First-principles data

Formula; System; Functional; Remark; Result
hexafluoroacetylacetone (enol) adsorbed on bare monoclinic ZrO2(-111); non-dissociative adsorption, θ = 0.75 nm⁻²; r2SCAN+rVV10; at best metastable, as a reacted form is lower in r2SCAN+rVV10; "adsorbate net charge from Bader analysis -0.24 e; adsorption-induced vacuum level shift 0.25 eV"
bare AlN(10-10); "band of the rock of CH3 bonded to Si (the 3rd highest in wavenumber of 3 such; one mode per cell) at the reacting site after the step SiMe3(NMe2) → SiMe3* + NMe2*, computational cell 0.9 nm² in area"; r2SCAN+rVV10; the product may have lower forms; share of the assigned vibration in the band 67 %